Simulation summary

Within r²SCAN with spin–orbit coupling, Nb₃AgO₈ in #8 is found to have a valence spin splitting of 36 meV, a conduction spin splitting of 0.00 meV and a conduction spin splitting coefficient α of 0.05 eV Å. AlScSr₂O₅ in #46 was studied in r²SCAN with spin–orbit coupling, where its valence spin splitting equals 0.00 meV and its conduction spin splitting equals 0.00 meV. Nb₂MgO₆ in #136 was studied in r²SCAN with spin–orbit coupling, where its valence spin splitting equals 0.00 meV, its valence spin splitting coefficient α equals 0.00 eV Å, its conduction spin splitting equals 0.00 meV and its conduction spin splitting coefficient α equals 0.00 eV Å. Within r²SCAN with spin–orbit coupling, Nb₂LiNaSe₄ in #164 is found to have a valence spin splitting of 0.00 meV, a valence spin splitting coefficient α of 0.00 eV Å, a conduction spin splitting of 0.00 meV and a conduction spin splitting coefficient α of 0.00 eV Å. Hf₂ON₂ in #1 was studied in r²SCAN with spin–orbit coupling, where its valence spin splitting equals 12 meV and its conduction spin splitting equals 20 meV. Within r²SCAN with spin–orbit coupling, C₄H₄N₈ in #14 is found to have a valence spin splitting of 0.00 meV, a valence spin splitting coefficient α of 0.00 eV Å, a conduction spin splitting of 0.00 meV and a conduction spin splitting coefficient α of 0.00 eV Å. Hg₂SiS₄ in #121 was studied in r²SCAN with spin–orbit coupling, where its valence spin splitting equals 19 meV, its valence spin splitting coefficient α equals 0.23 eV Å, its conduction spin splitting equals 0.00 meV and its conduction spin splitting coefficient α equals 0.12 eV Å. Within r²SCAN with spin–orbit coupling, VK₂S₃ in #2 is found to have a valence spin splitting of 0.00 meV, a valence spin splitting coefficient α of 0.00 eV Å, a conduction spin splitting of 0.00 meV and a conduction spin splitting coefficient α of 0.00 eV Å. Within r²SCAN with spin–orbit coupling, WAg₂Te₄O₁₂ in #15 is found to have a valence spin splitting of 0.00 meV, a valence spin splitting coefficient α of 0.00 eV Å, a conduction spin splitting of 0.00 meV and a conduction spin splitting coefficient α of 0.00 eV Å. Within r²SCAN with spin–orbit coupling, Sr₂Cl₂Se₂O₈ in #12 is found to have a valence spin splitting of 0.00 meV, a valence spin splitting coefficient α of 0.00 eV Å, a conduction spin splitting of 0.00 meV and a conduction spin splitting coefficient α of 0.00 eV Å. KPb2AcCl8 in Pmmm was studied in r²SCAN with spin–orbit coupling, where its valence spin splitting equals 0.00 meV, its valence spin splitting coefficient α equals 0.00 eV Å, its conduction spin splitting equals 0.00 meV and its conduction spin splitting coefficient α equals 0.00 eV Å. Cu2CdSiSe2S2 in Fmm2 was studied in r²SCAN with spin–orbit coupling, where its valence spin splitting equals 0.00 meV, its valence spin splitting coefficient α equals 0.08 eV Å, its conduction spin splitting equals 0.00 meV and its conduction spin splitting coefficient α equals 0.23 eV Å. Within r²SCAN with spin–orbit coupling, C20H15FN2O2 in P-1 is found to have a valence spin splitting of 0.00 meV, a valence spin splitting coefficient α of 0.00 eV Å, a conduction spin splitting of 0.00 meV and a conduction spin splitting coefficient α of 0.00 eV Å. Within r²SCAN with spin–orbit coupling, PbTlLiF₄ in #11 is found to have a valence spin splitting of 0.00 meV, a valence spin splitting coefficient α of 0.00 eV Å, a conduction spin splitting of 0.00 meV and a conduction spin splitting coefficient α of 0.00 eV Å. C₅H₅ClCuN₃O₂ in #14 was studied in r²SCAN with spin–orbit coupling, where its valence spin splitting equals 0.00 meV, its valence spin splitting coefficient α equals 0.00 eV Å, its conduction spin splitting equals 0.00 meV and its conduction spin splitting coefficient α equals 0.00 eV Å. Within r²SCAN with spin–orbit coupling, WTiCaO₆ in #163 is found to have a valence spin splitting of 0.00 meV, a valence spin splitting coefficient α of 0.00 eV Å, a conduction spin splitting of 0.00 meV and a conduction spin splitting coefficient α of 0.00 eV Å.